Simulation summary

LaSnPt2 (P4/mmm) | PET-MAD-S 1.6 (machine-learned potential) | c44: 5.32 GPa | isotropic Poisson ratio (VRH): 0.442 | longitudinal wave velocity of the polycrystalline aggregate: 3.074 km s⁻¹ | transverse acoustic velocity v_T in polycrystalline form: 0.992 km s⁻¹ | Θ_D (elastic): 121.0 K
lanthanum indium chloride (La3In4Cl) (#140) | PET-OMat-S (machine-learned potential) | c44: 36.97 GPa
PbSnS2 (R-3m) | PBE | c44: 44.05 GPa | isotropic Poisson ratio (VRH): 0.255 | longitudinal wave velocity of the polycrystalline aggregate: 3.890 km s⁻¹ | transverse acoustic velocity v_T in polycrystalline form: 2.231 km s⁻¹ | Θ_D (elastic): 248.9 K
cadmium mercury zinc sulfide (CdHgZnS3) (#156) | PET-MAD-S 1.6 (machine-learned potential) | c44: 16.45 GPa | isotropic Poisson ratio (VRH): 0.364 | longitudinal wave velocity of the polycrystalline aggregate: 3.907 km s⁻¹ | transverse acoustic velocity v_T in polycrystalline form: 1.808 km s⁻¹ | Θ_D (elastic): 211.4 K
copper gallium scandium oxide (Cu2GaScO4) (#164) | SevenNet-0+D3(BJ) (machine-learned potential) | c44: 12.81 GPa
indium sulfide (In2S3) (#166) | SevenNet-l3i5+D3(BJ) (machine-learned potential) | c44: 9.67 GPa | isotropic Poisson ratio (VRH): 0.307
TaNb4P5 (P-6m2) | PET-OMAD-S (machine-learned potential) | c44: 173.7 GPa
ordered HfVGe0.5Si0.5 (#99) | PET-OMat-S (machine-learned potential) | c44: 96.32 GPa | isotropic Poisson ratio (VRH): 0.325
ordered Mg0.5Cd0.25Zn0.25O (#160) | SevenNet-l3i5 (machine-learned potential) | c44: 57.89 GPa | isotropic Poisson ratio (VRH): 0.308 | longitudinal wave velocity of the polycrystalline aggregate: 6.509 km s⁻¹ | transverse acoustic velocity v_T in polycrystalline form: 3.426 km s⁻¹ | Θ_D (elastic): 517.2 K
ordered Mg0.5Zn0.5SnO3 (#146) | SevenNet-l3i5 (machine-learned potential) | c44: 41.72 GPa | isotropic Poisson ratio (VRH): 0.324 | longitudinal wave velocity of the polycrystalline aggregate: 6.037 km s⁻¹ | transverse acoustic velocity v_T in polycrystalline form: 3.083 km s⁻¹ | Θ_D (elastic): 451.3 K
intermetallic Pb2Al (#139) | PET-OMat-S (machine-learned potential) | c44: 2.45 GPa | isotropic Poisson ratio (VRH): 0.425
C1 Mo2 N3 Ti2 (#156) | PET-OMat-S (machine-learned potential) | c44: 162.5 GPa | isotropic Poisson ratio (VRH): 0.250 | longitudinal wave velocity of the polycrystalline aggregate: 8.521 km s⁻¹ | transverse acoustic velocity v_T in polycrystalline form: 4.918 km s⁻¹ | Θ_D (elastic): 753.2 K